Simulation summary

amorphous Si3N4 slab bearing 4.3 NH2 and 4.3 NH per square nanometer of surface, etch step (*N)3SiF + HF(g) → (*N)2SiF2 + *NH (HF breaking the Si-N back bond), at the Si that starts bonded to F at 1.61, N at 1.74, N at 1.74 and N at 1.75 Å, whose 1.75 Å bond breaks, 1.16 nm² cell by RPBE//r²SCAN+rVV10 (remark: not checked against measurements; a proton is already shared or passed in the adsorbed state; one patch of a glass that a learned potential made; one site of one small amorphous model; the surface is metastable, as it has a lower form) -> reactant adsorption energy (negative if bound) -0.48 eV
(111)-oriented germanium in which every top surface atom carries one H atom, etch step (*Ge)SiI3 + H(g) → *Ge• + SiHI3(g) (H• breaking the last Si-Ge back bond, from the Si side), 1.25 nm² cell by r²SCAN+rVV10 (remark: not checked against measurements) -> reactant adsorption energy (negative if bound) -0.09 eV, overall reaction energy (isolated reactants to isolated products) -0.94 eV, energy of the adsorbed products relative to the separated reactants -1.36 eV, desorption energy of the gas-phase product 0.42 eV
clean InP(111)A-(2×2) surface, reaction In(CH3)3(g) → In(CH3)2* + CH3* (dissociative adsorption; In(CH3)2 goes to the P atom and CH3 to the In atom) at two bonded surface atoms (bare In and bare P), 1.80 nm² cell by ωB97M-V//r²SCAN+rVV10 (remark: not checked against measurements) -> adsorption energy before reaction (negative if bound) -1.01 eV, overall reaction energy, from the separated reactants to the product -1.73 eV
bare wurtzite ZnO(10-10), reaction SiH2Cl2 → SiH2Cl* + Cl* (dissociative adsorption), 1.34 nm² cell by HSE06-D3(BJ)//r²SCAN+rVV10 (remark: not checked against measurements; includes a rearrangement of the surface) -> reactant adsorption energy (negative if bound) -2.89 eV
Si(100)-(2×1), with one Cl on each dimer atom, etch step (*Ge)2(*GeCl)SiCl + Cl2(g) → (*Ge)(*GeCl)SiCl2 + *GeCl (Cl2 breaking the Si-Ge back bond; Ge in place of three of the site's Si neighbours), 1.18 nm² cell by HSE06-D3(BJ)//r²SCAN+rVV10 (remark: not checked against measurements) -> reactant adsorption energy (negative if bound) -0.19 eV, energy of the product state with respect to the non-interacting reactants -1.25 eV
(101) surface of α-cristobalite SiO2 with 4.9 Q³ silanols per nm², reaction O-H* + ZrCp(NMe2)3 → O-Zr(NMe2)3* + CpH (first ligand exchange), 1.63 nm² cell by rev-vdW-DF2//r²SCAN+rVV10 (remark: not checked against measurements) -> reactant adsorption energy (negative if bound) -0.98 eV, reaction energy at the best site found, after byproduct desorption and relative to the separated reactants -0.91 eV
hydroxylated monoclinic HfO2(-111) with 2.3×10¹⁴ terminal and 2.3×10¹⁴ bridging OH/cm², etch step HCl(g) → Cl (on 1 Hf) + H (on 1 O), with the surface's H-O formed, and O-H parted (HCl splitting its H-Cl bond, starting over Hf and O), 1.31 nm² cell by RPBE//r²SCAN+rVV10 (remark: not checked against measurements) -> adsorption energy before reaction (negative if bound) 0.01 eV, reaction energy ΔE_r from the isolated reactants to the product -0.93 eV
LiF (100) surface, ligand transfer F* + NbCl5 → Cl* + NbFCl4, which hands Cl to a top Li atom (originally bonded to 5 F), 1.18 nm² cell by r²SCAN+rVV10 (remark: not checked against measurements) -> adsorption energy before reaction (negative if bound) -1.26 eV, overall reaction energy, separated reactants to separated products 0.05 eV, reaction energy before product desorption, relative to the separated reactants -1.00 eV, E_des of the gaseous product 1.05 eV
a-ZrF4, ligand transfer F* + Si(CH3)4 → CH3* + SiF(CH3)3, which hands CH3 to a top Zr atom (originally bonded to 6 F), 1.39 nm² cell by RPBE//r²SCAN+rVV10 (remark: not checked against measurements; one site of one small amorphous model) -> adsorption energy before reaction (negative if bound) 0.34 eV, overall reaction energy, separated reactants to separated products 0.86 eV, reaction energy before product desorption, relative to the separated reactants 0.93 eV, E_des of the gaseous product -0.06 eV
a-AlOF, ligand transfer F* + SiBr4 → Br* + SiFBr3, which hands Br to a top Al atom (originally bonded to 4 F and 2 O), 1.39 nm² cell by RPBE//r²SCAN+rVV10 (remark: not checked against measurements; one site of one small amorphous model; the starting site has a lower form) -> adsorption energy before reaction (negative if bound) 0.12 eV, overall reaction energy, separated reactants to separated products 0.04 eV, reaction energy before product desorption, relative to the separated reactants 1.38 eV
hydroxylated β-Ga2O3(010) surface (5.8 terminal OH nm⁻², 5.8 bridging OH nm⁻²), reaction O-H* + Sn(OMe)4 → O-Sn(OMe)3* + MeOH (first ligand exchange), 1.37 nm² cell by rev-vdW-DF2//r²SCAN+rVV10 (remark: not checked against measurements; other bonds change too) -> adsorption energy before reaction (negative if bound) -3.21 eV
clean GaAs (110), reaction AsH3(g) → AsH2* + H* (dissociative adsorption; AsH2 goes to the Ga atom and H to the Bi atom) at two bonded surface atoms (bare Ga and bare Bi), 1.35 nm² cell by ωB97M-V//r²SCAN+rVV10 (remark: not checked against measurements) -> adsorption energy before reaction (negative if bound) -0.66 eV, overall reaction energy, from the separated reactants to the product -0.05 eV
diamond(111) covered with H, reaction NH2(g) + H* → NH3(g) (abstraction by a radical) at a surface C atom, 0.88 nm² cell by HSE06-D3(BJ)//r²SCAN+rVV10 with a ωB97M-V cluster correction (remark: not checked against measurements) -> adsorption energy before reaction (negative if bound) -0.12 eV, reaction energy ΔE, separated reactants → separated products -0.34 eV, reaction energy ΔE, separated reactants → adsorbed products (before desorption) -0.54 eV, product desorption energy 0.20 eV
pristine GaP(110) surface, etch step *GaF2 + HF(g) → *GaF2-F + H (on 1 P), where F is shared with Ga (HF splitting its H-F bond; once the site has reacted with 2 HF), 1.25 nm² cell by rev-vdW-DF2//r²SCAN+rVV10 (remark: not checked against measurements) -> adsorption energy before reaction (negative if bound) -0.72 eV, reaction energy ΔE_r from the isolated reactants to the product -0.80 eV
amorphous Si2N2O with 1.7 NH2, 3.4 OH and 3.4 NH per nm², etch step (*N)(*O)2Si(NH2) + HCl(g) → (*O)2SiCl(NH2) + *NH (HCl breaking the Si-N back bond), at the Si that starts bonded to O at 1.63, O at 1.64, N at 1.71 and N at 1.72 Å, whose 1.72 Å bond breaks, 1.18 nm² cell by HSE06-D3(BJ)//r²SCAN+rVV10 (remark: not checked against measurements; a proton is already shared or passed in the adsorbed state; one patch of a glass that a learned potential made; one site of one small amorphous model; the surface is metastable, as it has a lower form) -> reactant adsorption energy (negative if bound) -0.84 eV
CuCl (110) surface, ligand transfer Cl* + HI → I* + HCl, which hands I to a top Cu atom (originally bonded to 3 Cl), 1.60 nm² cell by HSE06-D3(BJ)//r²SCAN+rVV10 (remark: not checked against measurements; the whole slab distorted, so it may not be the real surface) -> adsorption energy before reaction (negative if bound) -0.56 eV, overall reaction energy, separated reactants to separated products -0.65 eV, reaction energy before product desorption, relative to the separated reactants -0.22 eV, E_rxn for the most stable form of the surface found, isolated reactants to isolated products -0.68 eV
amorphous InGaZnO4 with 6.9 OH per nm², reaction O-ZnCl* + H2O → O-Zn(OH)* + HCl (co-reactant's ligand exchange; following O-H* + ZnCl2 → O-ZnCl* + HCl; the grafted Zn is bonded to one O and one OH of the surface), 1.16 nm² cell by rev-vdW-DF2//r²SCAN+rVV10 (remark: not checked against measurements; one patch of a glass that a learned potential made) -> reactant adsorption energy (negative if bound) -0.97 eV, overall reaction energy ΔE (isolated reactants → isolated products) 1.39 eV, reaction energy at the best site found, after byproduct desorption and relative to the separated reactants 0.74 eV
hydroxylated hexagonal La2O3(0001) with a surface OH concentration of 10.0 × 10¹⁴ cm⁻², reaction OH* + NH3 → NH2* + H2O (surface group's replacement), 1.20 nm² cell by RPBE//r²SCAN+rVV10 (remark: not checked against measurements) -> adsorption energy before reaction (negative if bound) -0.07 eV, E(separated products, best site found) − E(separated reactants) 0.96 eV
CoCl2(10-14) with one added CoCl2 unit, ligand transfer Cl* + H(Me2amd) → Me2amd* + HCl (Me2amd = N,N'-dimethylacetamidinate), which hands Me2amd to the added Co atom (originally bonded to 4 Cl), 1.49 nm² cell by RPBE//r²SCAN+rVV10 (remark: not checked against measurements) -> adsorption energy before reaction (negative if bound) -0.90 eV, overall reaction energy, separated reactants to separated products 0.27 eV, reaction energy before product desorption, relative to the separated reactants 0.34 eV, E_des of the gaseous product -0.06 eV
clean (110) surface of W, reaction NH3 → NH2* + H* (dissociative adsorption), 1.13 nm² cell by rev-vdW-DF2//r²SCAN+rVV10 (remark: not checked against measurements) -> adsorption energy before reaction (negative if bound) -1.21 eV, overall reaction energy, from the separated reactants to the product -2.06 eV
hydroxylated bixbyite In2O3(111) bearing 3.4 bridging OH groups per nm², reaction O-H* + SiCl4 → O-SiCl3* + HCl (first ligand exchange), 1.78 nm² cell by r²SCAN+rVV10 (remark: not checked against measurements; includes a rearrangement of the surface) -> reactant adsorption energy (negative if bound) -1.48 eV
clean AlN (10-10), reaction GeH4(g) → GeH3* + H* (dissociative adsorption; GeH3 goes to the Al atom and H to the N atom) at two top atoms that face each other across a trough (bare Al and bare N), 1.23 nm² cell by r²SCAN+rVV10 (remark: not checked against measurements) -> adsorption energy before reaction (negative if bound) -0.57 eV, overall reaction energy, from the separated reactants to the product -1.96 eV
diamond(110) covered with H, reaction Cl(g) + H* → HCl(g) (abstraction by a radical) at a surface C atom, 1.07 nm² cell by HSE06-D3(BJ)//r²SCAN+rVV10 (remark: not checked against measurements; its electronic state is in doubt; the surface has already gained unpaired spins) -> adsorption energy before reaction (negative if bound) -0.81 eV
clean (111) surface of Ag, reaction W(CO)6 → W(CO)5* + CO* (dissociative adsorption), 1.15 nm² cell by rev-vdW-DF2//r²SCAN+rVV10 (remark: not checked against measurements) -> adsorption energy before reaction (negative if bound) -0.27 eV, overall reaction energy, from the separated reactants to the product -0.11 eV, reaction energy ΔE, separated reactants → product, at the most favorable site found -0.23 eV
monolayer MoS2 with a top-layer S vacancy fraction of 1/16, etch step CH3Cl(g) → CH3 (near the surface, with no covalent bond to it) + Cl (on 3 Mo) (CH3Cl breaking its C-Cl bond), 1.40 nm² cell by RPBE//r²SCAN+rVV10 (remark: not checked against measurements) -> reactant adsorption energy (negative if bound) 0.14 eV, energy of the product state with respect to the non-interacting reactants 1.43 eV, reaction energy of the same dissociation, from separated reactants to the lowest product found (bonding may differ from the equation) 1.10 eV
clean (111) surface of Cu, reaction SiCl4 → SiCl3* + Cl* (dissociative adsorption), 0.88 nm² cell by rev-vdW-DF2//r²SCAN+rVV10 (remark: not checked against measurements) -> adsorption energy before reaction (negative if bound) -0.35 eV, overall reaction energy, from the separated reactants to the product -1.03 eV
LaF3 (0001) surface, ligand transfer F* + Al(C2H5)3 → C2H5* + AlF(C2H5)2, which hands C2H5 to a top La atom (originally bonded to 9 F), 1.33 nm² cell by HSE06-D3(BJ)//r²SCAN+rVV10 (remark: not checked against measurements) -> adsorption energy before reaction (negative if bound) -1.78 eV, overall reaction energy, separated reactants to separated products 0.81 eV, reaction energy before product desorption, relative to the separated reactants -0.58 eV, E_des of the gaseous product 1.40 eV
hydroxylated rutile SnO2(110) with 4.7 terminal and 4.7 bridging OH groups per nm², reaction O-H* + ZnMe2 → O-ZnMe* + CH4 (first ligand exchange), 1.29 nm² cell by HSE06-D3(BJ)//r²SCAN+rVV10 (remark: not checked against measurements; sensitive to the slab's thickness) -> adsorption energy before reaction (negative if bound) -0.52 eV, reaction energy ΔE, separated reactants → separated products -1.66 eV, reaction energy ΔE, separated reactants → adsorbed products (before desorption) -1.81 eV, product desorption energy 0.16 eV
clean GaSb (110), reaction GaCl3(g) → GaCl2* + Cl* (dissociative adsorption; GaCl2 goes to the Sb atom and Cl to the Ga atom) at two bonded surface atoms (bare Ga and bare Sb), 1.58 nm² cell by RPBE//r²SCAN+rVV10 (remark: not checked against measurements) -> adsorption energy before reaction (negative if bound) -0.94 eV, overall reaction energy, from the separated reactants to the product -0.51 eV
fivefold-coordinated site on GaF3(01-12), ligand transfer F* + BCl3 → Cl* + BFCl2, which hands Cl to a top Ga atom (originally bonded to 5 F; already with 1 Cl in place of as many F), 2.01 nm² cell by rev-vdW-DF2//r²SCAN+rVV10 (remark: not checked against measurements) -> adsorption energy before reaction (negative if bound) -0.90 eV
pristine MgO(100) surface, ligand transfer O* + CF4 → O-CF3* + F*, which hands F to a top Mg atom (originally bonded to 5 O), 1.41 nm² cell by HSE06-D3(BJ)//r²SCAN+rVV10 (remark: not checked against measurements) -> adsorption energy before reaction (negative if bound) -0.23 eV, reaction energy ΔE_r from the isolated reactants to the product -0.52 eV
clean GaN (10-10), reaction NH3(g) → NH2* + H* (dissociative adsorption; NH2 goes to the Ga atom and H to the N atom) at two top atoms that face each other across a trough (bare Ga and bare N), 1.32 nm² cell by rev-vdW-DF2//r²SCAN+rVV10 (remark: not checked against measurements) -> adsorption energy before reaction (negative if bound) -1.51 eV, overall reaction energy, from the separated reactants to the product -1.52 eV